Calculated properties

| Formula | Space group | Case | Functional | Remark | Result |
|---|---|---|---|---|---|
| trigonal Ga3Se2S | No. 156 | at 2 GPa | HSE06+D3 | - | atomic volume 22.4 Å³/atom |
| tetragonal Fe6AlSi | No. 123 | - | PET-OMat-S (machine-learned potential) | - | formation energy per atom -0.23 eV/atom |
| monoclinic Mn2TiS4 | No. 8 | +1.6% biaxial strain in the (001) plane, other dimensions held | WC | - | magnetic moment per atom 1.32 μB/atom |
| cubic Cs2ThBr6 | No. 225 | - | DFT-PBEsol | - | B0 10 GPa |
| hexagonal CsLuTe2 | No. 194 | - | DFT-HSE06 | - | B0 29 GPa |
| orthorhombic CaPdAl4 | No. 63 | - | PET-OMat-S (machine-learned potential) | - | G_Hill 36.49 GPa; aggregate Young's modulus Y (VRH) 93.74 GPa; Poisson's ratio (Hill) 0.284; longitudinal wave velocity of the polycrystalline aggregate 5.716 km s⁻¹; speed of sound (shear waves, polycrystal) 3.138 km s⁻¹; elastic-constant Debye temperature TD 390.3 K |
| orthorhombic Pd2CuSn | No. 47 | at 4 GPa | DFT-PBEsol | - | atomic volume 14.8 Å³/atom |
| orthorhombic LiLa2O3H | No. 71 | +1.5% shear strain between [100] and [010] | DFT-HSE06 | - | calculated direct gap Eg,dir 4.001 eV; hole effective mass (harmonic mean over directions) 0.893 m_0; strain energy 0.532 meV atom⁻¹; shearing stress 0.955 GPa |
| trigonal HfZrS2Se2 | No. 156 | - | DFT (LDA) | doubtful: it includes the strain energy of another functional's geometry | ΔE vs. Cm order 0.032 meV atom⁻¹ |
| LuBi3Mo4N12 | C2 | - | optB88-vdW | doubtful: it includes the strain energy of another functional's geometry | formation energy per atom -0.45 eV/atom |
| tetragonal Lu2IrCo | No. 123 | at 10 GPa | LAK | - | magnetic moment per atom 0.13 μB/atom |
| LiIrSi2O6 | R3 | - | DFT-r2SCAN | - | atomic volume 8.6 Å³/atom |
| monoclinic Pb5ZnSe6 | No. 12 | +2% uniaxial strain along [001] | DFT-HSE06 | - | calculated direct gap Eg,dir 1.190 eV |
| tetragonal NbRu2Ni | No. 123 | -1.2% biaxial strain in the (100) plane | DFT-r2SCAN | - | calculated band gap 0.00 eV |
| rhombohedral VMnCo4Ga2 | No. 160 | R3m order with 75% unlike pairs | DFT-r2SCAN | doubtful | formation energy per atom -0.28 eV/atom |
| triclinic TaVTi2Se8 | No. 2 | - | rVV10 | - | formation energy per atom -0.88 eV/atom |
| hexagonal LaLi3Al2 | No. 191 | +0.5% uniaxial strain along [11-20] | DFT-HSE06 | - | strain energy -0.766 meV atom⁻¹; σ_uniaxial (tensile > 0) -1.645 GPa |
| triclinic Ti2VTe4 | No. 2 | +2.4% biaxial strain in the (001) plane | PBEsol+DMFT | - | calculated band gap 0.00 eV |
| rhombohedral Pd3Ni3Ag2AuGa6 | No. 146 | - | PET-OMat-S (machine-learned potential) | - | minimum optical phonon frequency ω_min at the Γ point (imaginary modes negative) 18.99 cm⁻¹ |
| tetragonal TaGeAs | No. 129 | - | PET-OMat-S (machine-learned potential) | without LO-TO splitting | highest Γ-point phonon frequency 253 cm⁻¹ |
| hexagonal Gd2O3 | - | - | rigid-ion Morse (force field) | - | relative energy vs. the C2/m polymorph 66.16 meV atom⁻¹ |
| tetragonal PuGe3 | No. 123 | - | DFT-r2SCAN | - | formation energy per atom -0.42 eV/atom |
| tetragonal Be2SSe | No. 122 | -2% biaxial strain in the (100) plane | DFT-PBEsol | - | atomic volume 15.1 Å³/atom |
| Hf2Ni3Si4 | P-3m1 | on the lattice of Ti2Ni3Si4 | SCAN | - | electronic DOS in a window of about ±0.2 eV centered on the Fermi energy 0.405 states/eV per atom |